Simulation summary

Ba2LiAgHfS5 [P-1] was studied in HSE06 (remark: doubtful: it includes the strain energy of another functional's geometry), where its ΔE_mix vs. C2/m Ba2Li2HfS5 and C2/m Ba2Ag2HfS5 equals -3.230 meV per atom. Within PBEsol, triclinic Ba4LiAg3Hf2S10 [P1] (remark: doubtful: the cell and its end members may not have kept one structure) is found to have a ΔE_mix vs. C2/m Ba2Li2HfS5 and C2/m Ba2Ag2HfS5 of 2.774 meV per atom.